With DFT (r2SCAN), we obtain for tetragonal Ga$_{2}$Co$_{3}$Fe (space group P4/mmm) (remark: doubtful: the cells may be in different spin or electronic states, so their differences needn't come from the stated change) a DOS within ~0.2 eV of E$_{F}$ of 0.327 states/eV per atom and a spin polarization ratio near the Fermi energy of 16.16 %.
Calculations on the (110) cubic ZnRhSc$_{2}$ surface (space group Fm$\bar{3}$m) (film 11.5 angstroms in thickness) with DFT (PBEsol) (remark: doubtful) yield a DOS within ~0.2 eV of E$_{F}$ of 0.698 states/eV per atom.